{"formula": "hydrogen-terminated Si(001)-2×1 surface, in-plane strain +3.0% (positive = tensile)", "case": "reaction Sn (second layer) + Si (top layer) → Sn (top layer) + Si (second layer) (direct exchange between the top two layers; the two bonded atoms swap places directly, with no adatom or vacancy to help), cell cross-section 2.51 nm² parallel to the surface", "xc": "transition-state theory on RPBE//r²SCAN+rVV10", "remark": "not checked against measurements", "decadic logarithm of the kinetic constant for passing over the barrier, k in s⁻¹, at 400 °C": -7.4, "decadic logarithm of the kinetic constant for passing over the barrier, k in s⁻¹, at 600 °C": -2.4, "decadic logarithm of the kinetic constant for passing over the barrier, k in s⁻¹, at 800 °C": 0.7, "decadic logarithm of the kinetic constant for passing over the barrier, k in s⁻¹, at 1000 °C": 2.8}
{"formula": "the gas-phase dissociative ionization e⁻ + ZrCl(OH)2 → Zr(OH)2⁺ + Cl + 2 e⁻", "xc": "B2GP-PLYP-D3(BJ)//ωB97X-D3(BJ)", "remark": "not checked against measurements", "thermodynamic energy threshold E_thr at 0 K [eV]": 11.61}
{"formula": "OH-terminated amorphous SiO2 (4.1 OH nm⁻²)", "case": "band of the Si-O stretch of O bonded to Hf and Si (mixed with the Si-O stretch of OH bonded to Si; motion of the slab's own bonds; one mode per cell) at the reacting site before the step O-H* + O-Hf(C5H5)(NMe2)2* → (O)2Hf(C5H5)(NMe2)* + HNMe2 (earlier: HfCp(NMe2)3 binds at O-H and loses NMe2 as HNMe2), cell covering 1.5 square nanometres", "xc": "DFT (PBEsol)", "remark": "such values missed their lab check in r2SCAN+rVV10; one small patch, and a learned potential made the glass", "harmonic vibrational frequency [cm⁻¹]": 957}
{"formula": "the reaction SiH4* → SiH3* + H* on Si-terminated C54-TiSi2(111) precovered with 8.8 Br per nm²", "case": "1.36 nm² cell", "xc": "RPBE//rev-vdW-DF2", "remark": "not checked against measurements; the surface itself rearranges; the layer rearranges into a lower form than its reference; an adsorbed state may be short-lived; the layer has a lower arrangement that the search missed; the search may have missed a lower arrangement of the layer; may include a further rebuilding of the surface; the layer is metastable", "reaction energy with each species adsorbed separately [eV]": 0.88}
{"formula": "Be-doped wurtzite Al0.67Sc0.33N with 18.8% cation substitution and compensating N vacancies on 6.25% of N sites", "case": "zero stress, one Al23Sc16Be9N45 special quasirandom structure (SQS)", "xc": "r²SCAN+rVV10", "CN_eff(N)": 3.4, "mean bond length at N sites [Å]": 1.882}
{"formula": "interstitial H in amorphous InGaZnO4 (cooled at 270 K/ps)", "case": "168-atom sample no. 3", "xc": "HISS + transition-state theory with r²SCAN prefactors", "remark": "a learned potential made the glass; the activation energy is too high, to judge by measurements", "log D (base 10, D in cm²/s) for the +1 charge state at 100 °C": -23.6, "log D (base 10, D in cm²/s) for the +1 charge state at 200 °C": -18.9, "log D (base 10, D in cm²/s) for the +1 charge state at 300 °C": -15.8, "log D (base 10, D in cm²/s) for the +1 charge state at 400 °C": -13.6}
{"formula": "Σ3 (112)[1-10] symmetric tilt grain boundary of CsCl-structured NiAl with B in interstitial sites", "case": "areal solute density 1.24 atoms/nm²", "xc": "PBEsol + Landauer transport", "remark": "the same calculation in r2SCAN missed its lab check on pure metals' clean boundaries; may not be converged", "increase in resistance-area product over the clean boundary [fΩ m²]": 0.099, "area-specific resistance [fΩ m²]": 0.379, "mean electron reflectivity [%]": 28.5, "Landauer conductance per unit area [×10¹⁵ S/m²]": 0.7514}
{"formula": "InF3(01-12)", "case": "ligand transfer F* + SiCl4 → Cl* + SiFCl3, which hands Cl to a top In atom (originally bonded to 6 F), simulation cell with a 1.17 nm² cross-section parallel to the surface", "xc": "r²SCAN+rVV10", "ΔZPE of activation from the adsorbed state [eV]": -0.01, "difference in zero-point vibrational energy between the transition state and the separated reactants [eV]": 0.01, "change in zero-point energy on adsorption, before reaction [eV]": 0.02, "zero-point contribution to the reaction energy with reactants and products both at infinite separation [eV]": 0.01}
{"formula": "surface reaction Ni(PF3)2_ads → Ni(PF3)_ads + PF3_ads at the Ni/Si-terminated (111) surface of NiSi", "xc": "rev-vdW-DF2", "remark": "this method missed its lab check", "intrinsic activation energy of the surface step, from the adsorbed reactant [eV]": 0.39}
{"formula": "Si(100) 2×1 with both atoms of every dimer bearing one H", "case": "etch step (*O)2(*SiH)SiF + HF(g) + H2O(g) → (*O)2SiF2 + *SiH2 + H2O(g) (HF breaking the Si-Si dimer bond, with H2O as the proton's relay; O inserted in two of its back bonds), simulation cell with a 1.18 nm² cross-section parallel to the surface", "xc": "transition-state theory on HSE06-D3(BJ)//r²SCAN+rVV10", "remark": "r2SCAN+rVV10 missed its lab check on barriers", "log10 of the rate constant (s⁻¹) from the adsorbed state at 25 °C": -9.1, "log10 of the rate constant (s⁻¹) from the adsorbed state at 250 °C": -0.7, "log10 of the rate constant (s⁻¹) from the adsorbed state at 600 °C": 3.7}
{"formula": "gas-phase reaction Ru(EtCp)(dmpd) + NH3 → Ru(EtCp)(NH2) + Hdmpd", "case": "dmpd: 2,4-dimethylpentadienyl", "xc": "PBE0-D3(BJ)", "remark": "not checked against measurements; the saddle lies below the separated products; the barrier from the reactants' complex may be much higher", "apparent enthalpy barrier of the single step at 298 K, relative to infinitely separated reactants [kJ mol⁻¹]": 87.5, "entropic term ΔS‡ of the one-step barrier at 298 K and 1 bar, measured from separated reactants [J/(mol K)]": -160}
{"formula": "β-silicon nitride", "case": "Si-site Pt", "xc": "r²SCAN with HSE06 band edges", "remark": "a charge may not be stable; the carriers may be the host's own", "highest stable charge state [e]": 2}
{"formula": "one Sb atom on free-standing graphene with a Stone-Wales defect", "xc": "HSE06+rVV10 on r²SCAN+rVV10 geometries", "remark": "not checked against measurements", "barrier to cross the sheet from its landing position [eV]": 6.73}
{"formula": "an extra Mg atom in silicon-rich hydrogenated amorphous silicon nitride (SiN:H) with 13% H", "case": "charge +1, mean over cells' lowest sites", "xc": "DFT (r2SCAN)", "remark": "the glass is a bond-switching model; charge or spin leaves the guest in some cells; the guest binds to a flaw of the glass in some cells", "total spin magnetic moment [Bohr magnetons]": 1}
{"formula": "a-TiO2 with a surface OH coverage of 4.1 per nm²", "case": "reaction C6H11O* + H2O → C6H12O + OH* at a full inhibitor layer of 3-hexyne (bound by hexyne + H* → C6H11*; 2.7 per nm²), at a gas pressure of 10 Pa, in a 1.46 nm² simulation cell", "xc": "transition-state theory on optB88-vdW//r²SCAN+rVV10", "remark": "r2SCAN+rVV10 missed its lab check on layers' densities and losses; one patch of a glass that a learned potential made; the loss may only thin the layer", "log10 of net reaction events per site per second at 150 °C, disregarding competing reactions": -2.1, "log10 of net reaction events per site per second at 250 °C, disregarding competing reactions": -0.9, "log10 of net reaction events per site per second at 350 °C, disregarding competing reactions": -0.6, "log10 of net reaction events per site per second at 450 °C, disregarding competing reactions": -0.4}
{"formula": "Ir on Ni's site in amorphous Ni55W45", "case": "mean over sites", "xc": "DFT (r2SCAN)", "remark": "a learned potential made the glass", "q_Bader(Ir) [e]": -1.00, "Bader region volume of the Ir atom [Å³]": 16.9, "local moment on the Ir atom [Bohr magnetons]": 0.0, "d_min(Ir–X), X = any neighbouring atom [Å]": 2.43}
{"formula": "the reaction AlHI2* → AlHI* + I* on Al-terminated Al3Ta(110)", "xc": "harmonic transition-state theory on r²SCAN+rVV10//rev-vdW-DF2", "remark": "the same calculation in rev-vdW-DF2 missed its lab check on barriers", "log10(k_1/s⁻¹), forward step, T = 200 °C": 6.3, "log10(k_1/s⁻¹), forward step, T = 300 °C": 7.4, "log10(k_1/s⁻¹), forward step, T = 400 °C": 8.2, "log10 k_b (s⁻¹ per site, unit coverages) at 300 °C": 12.0, "log10 of the reaction probability per gas-surface collision at 300 °C": 0.0}
{"formula": "reaction Pt(PF3)4(g) + SiH3CH3(g) → PtSi(s) + 4 PF3(g) + H2(g) + CH4(g)", "xc": "r²SCAN+rVV10//rev-vdW-DF2", "remark": "this method missed its lab check, putting depositions too far uphill", "E_elec(products) − E_elec(reactants) [eV]": 0.70, "reaction free energy ΔG(T = 200 °C, p_i = 1 bar for each gas) [eV]": -2.27, "reaction free energy ΔG(T = 300 °C, p_i = 1 bar for each gas) [eV]": -2.83, "reaction free energy ΔG(T = 400 °C, p_i = 1 bar for each gas) [eV]": -3.39}
{"formula": "Al2O3", "case": "recoiling Al atom, corundum structure, bonded to 6 O, 190-atom cell at 0 K, kicked about 3° off [10-10], 37° from pointing at a bonded neighbour, on a line that passes 0.6 Å from the Al atom 2.7 Å ahead, one trajectory after a recoil of 88.7 eV", "xc": "HSE06 on r²SCAN geometries", "remark": "not checked against measurements", "trajectory's peak potential energy above that of the defect-free crystal [eV]": 57.53}
{"formula": "(-111)-oriented monoclinic HfO2 after surface hydroxylation (2.3 × 10¹⁴ terminal and 2.3 × 10¹⁴ bridging OH groups/cm²)", "case": "surface O atom (bonded to 3 Hf, and to Hf of the adsorbate; 1.3 Å below the adsorbate-free surface's top heavy atom) beside the adsorbed product of the step O-Hf(NEtMe)3* + H2O → O-Hf(NEtMe)2(OH)* + HNEtMe (earlier: Hf(NEtMe)4 binds at O-H and loses NEtMe as HNEtMe), at a coverage of 0.76/nm²", "xc": "HSE06 ΔSCF on r²SCAN+rVV10 geometries", "remark": "its lab check passed, but had no case like this; the product may have lower forms", "O 1s XPS binding energy referred to the vacuum level of the surface before adsorption and calibrated to a single measured peak [eV]": 535.17, "O 1s CLS relative to the substrate component [eV]": -0.02}
{"formula": "monoclinic HfO2(001) on amorphous SiO2", "case": "Hf atom (bonded to 6 O at 2.07 to 2.33 Å; 2.0 Å from the defect's centre; 1.4 Å into the monoclinic HfO2 from the interface) at an O vacancy (charge 0; 1.5 Å into the monoclinic HfO2 from the interface) in a stack", "xc": "PBEsol ΔSCF on HSE06 geometries", "remark": "atoms' shifts narrowly missed their lab check; one small model of the interface; the frozen core made Hf's shifts 21% too large in test molecules", "Hf 4f binding energy shift with respect to the average peak position within the monoclinic HfO2 without the defect [eV]": 0.33, "initial-state part of the Hf 4f XPS chemical shift, measured from the mean line position within the monoclinic HfO2 with the defect absent [eV]": 0.77, "final-state relaxation contribution to the Hf 4f BE shift relative to the average for atoms inside pristine monoclinic HfO2 [eV]": -0.44}
{"formula": "gas-phase dissociation EtCOOH → CH2C(O)OH + CH3", "case": "parent molecule: propionic acid", "xc": "PBE0-D3(BJ)//ωB97X-D3(BJ)", "remark": "not checked against measurements", "dissociation energy at 0 K [eV]": 3.58}
{"formula": "lutetium nickel carbide LuNiC2", "sg": "Amm2", "case": "r2SCAN-relaxed structure, a < b < c", "xc": "DFT (r2SCAN)", "remark": "the lattice has imaginary phonons at 295 K in one or more functionals", "areal ballistic conductance for transport normal to the (001) plane [×10¹⁵ S/m²]": 0.172, "areal ballistic conductance for transport normal to the (100) plane [×10¹⁵ S/m²]": 0.585, "areal ballistic conductance for transport normal to the (010) plane [×10¹⁵ S/m²]": 0.265, "areal ballistic conductance for transport normal to the (110) plane [×10¹⁵ S/m²]": 0.470, "areal ballistic conductance for transport normal to the (101) plane [×10¹⁵ S/m²]": 0.511, "areal ballistic conductance for transport normal to the (011) plane [×10¹⁵ S/m²]": 0.236}
{"formula": "yttrium hexaboride", "sg": "Pm-3m", "case": "cell and coordinates from the r²SCAN meta-GGA", "xc": "DFT (r2SCAN)", "ρλ at constant λ [×10⁻¹⁶ Ω m²]": 15.4}